First-principles data

Formula  System  Method  Remark  Result
bixbyite indium(III) oxide  gallium at the indium position, on the In site with 6 O neighbours at a mean 2.18 Å, net spin 1 μB at charge +1 and 0 μB at charge 0  DD-r2SCAN + one-dimensional multiphonon theory with HSE06 coupling  other routes probably dominate; such values missed their lab check badly, and real capture can be far faster  direct multiphonon electron capture cross-section at 300 K, charge state +1 3.6e-19 cm²
amorphous HfO2 with 6.7 OH per nm²  PCl3 adsorbed, 1.19 nm² cell  HSE06-D3(BJ)//r2SCAN+rVV10  not checked against measurements; one patch of a glass that a learned potential made  energy of molecular adsorption, with negative values meaning bound -0.97 eV
an adlayer of C2H4 on Si-terminated MnP-type RhSi(011) (axes b < a < c)  1.58 nm² cell  r2SCAN+rVV10//rev-vdW-DF2  not checked against measurements; lies above a mixture of thinner and denser layers in rev-vdW-DF2  adsorption energy per adsorbate averaged over the adlayer, 1.9 per square nanometre, negative if bound -1.15 eV; adsorption energy per adsorbate averaged over the adlayer, 2.5 per square nanometre, negative if bound -1.09 eV; adsorption energy per adsorbate averaged over the adlayer, 3.8 per square nanometre, negative if bound -1.09 eV
bilayer of WSSe (S-W-Se from the bottom) on WSSe (Se-W-S from the bottom) sliding from AbA BcB to AbA CaC stacking  sites lettered from the bottom, anions in capitals  LDA  the same calculation in r2SCAN+rVV10 missed its lab check  shear domain wall width (Frenkel-Kontorova model) 3.79 nm
H-passivated Si(110), one H per top Si  reaction Si-H* + HfCl4 → Si-HfCl3* + HCl (ligand exchange on a hydrogen-ended surface), 1.25 nm² cell  rev-vdW-DF2//r2SCAN+rVV10  not checked against measurements  E$_a$ from the adsorbed state 2.06 eV; E$_{TS}$ − E(separated reactants) 1.71 eV; barrier for the back reaction of the adsorbed products 0.35 eV; overall energy barrier including desorption (largest rise from any state to a later one) 2.06 eV
CH$_3$CH(CH$_3$)CH$_3$(ads) → CH$_3$CH(CH$_2$)CH$_3$(ads) + H(ads) on Al-terminated γ-TiAl(110)  -  rev-vdW-DF2  this method missed its lab check  E$_a$ from the adsorbed reactant 1.55 eV; transition-state energy relative to the gas-phase reactant 1.22 eV
isolated neutral Rh–Re diatomic system  lowest electronic state found, relative to the separate atoms  scalar-relativistic ωB97M-V  not checked against measurements; lacks spin-orbit coupling, which matters here  E$_{int}$ at R = 1.1 Å 140.7 eV; E$_{int}$ at R = 1.2 Å 84.42 eV; E$_{int}$ at R = 1.3 Å 49.80 eV; E$_{int}$ at R = 1.4 Å 28.61 eV; E$_{int}$ at R = 1.5 Å 15.80 eV; E$_{int}$ at R = 1.6 Å 8.193 eV
ZrO$_2$, polar orthorhombic phase (Pca21)  (101) film at -1% biaxial strain  r2SCAN+rVV10  -  average AIM (Bader) charge of Zr 2.69 e; average AIM (Bader) charge of O -1.34 e
(0001) surface of Al$_{0.25}$Ga$_{0.75}$N, hydrogen-terminated away from the reaction site  reaction CH3* + H* → CH4(g) (recombinative desorption) at two neighbouring top atoms (Ga-CH3 and Ga-H), H on three top atoms in four, 1.04 nm² cell  r2SCAN+rVV10  this method missed its lab check on barriers; one random arrangement of the alloy  E$_a$ 2.50 eV; barrier for the back reaction of the adsorbed products 0.48 eV
gas-phase dissociative electron attachment e⁻ + B(OMe) → B + OCH3⁻  -  PBE0-D3(BJ)//ωB97X-D3(BJ)  not checked against measurements  thermochemical reaction threshold ΔE(0 K) 4.73 eV
gaseous AuMe2  name: dimethylgold  ωB97M-V//ωB97X-D3(BJ)  -  change in cation energy upon geometry optimization from the neutral structure -1.14 eV; E(anion//anion) − E(anion//neutral) -0.93 eV
bare Cu(111) versus methylated amorphous SiO2 (a model of SiOCH), with 2.8 Si-CH3 and 1.4 OH per nm²  initial uptake of tetrakis(dimethylamido)zirconium with no inhibitor, precursor at 10 Pa  transition-state theory on optB88-vdW//r2SCAN+rVV10 (no better than guessing on published processes)  r2SCAN+rVV10 missed its lab check on sticking probabilities; first steps on ideal surfaces, not a film's selectivity; one patch of a glass that a learned potential made; the slab may have a lower form; this approach missed its lab check on selectivity; uptake on Cu(111) may be too high; uptake on SiOCH may be too high  log10 of the Cu(111)/SiOCH uptake rate ratio at 150 °C 0.0; log10 of the Cu(111)/SiOCH uptake rate ratio at 250 °C -0.1; log10 of the Cu(111)/SiOCH uptake rate ratio at 350 °C -0.9